First-principles data

crystal  space group  theory  orientationally averaged effective hole mass (harmonic average) [m_0]
Cd2 Hg1 S5 Zn2  #160  DFT-r2SCAN  0.445